Computed values

ωB97M-V//ωB97X-D3(BJ) run on gaseous SbCl(NEtMe), name: chloro(ethylmethylamido)antimony (remark: not checked against measurements) finished: adiabatic ionization energy = 6.76 eV
CCSD(T)//ωB97X-D3(BJ) run on gaseous CrF5, name: chromium pentafluoride (remark: not checked against measurements; a ground state's spin is unsure; this method's vertical and adiabatic electronic energies are in an impossible order, so at least one is poor) finished: adiabatic IE to a weakly bound cationic complex of fragments = 13.06 eV
ωB97M-V//ωB97X-D3(BJ) run on gaseous Se(NHtBu), name: (tert-butylamido)selenium (remark: not checked against measurements) finished: adiabatic ionization energy = 7.77 eV
ωB97M-V//ωB97X-D3(BJ) run on gaseous WCl3(OiPr)2, name: trichlorodiisopropoxotungsten (remark: not checked against measurements) finished: adiabatic ionization energy = 7.37 eV